Calculated properties

r2SCAN+rVV10 predicts that a free-standing (0001) film of 5 cation layers cut from layered hexagonal (P63/mmc) ZnO (hkl relative to a 3.4 Å × 3.4 Å × 4.4 Å cell, unpassivated) (remark: not checked against measurements) has a surface stress f along the 3.42 Å cell axis (f > 0 for tension) of 2.85 N/m, a diagonal component of the surface stress tensor perpendicular to the 3.42 Å lattice vector (tension taken as positive) of 2.85 N/m and an absolute off-diagonal component of the surface stress tensor, with one axis along the 3.42 Å cell edge of 0.00 N/m.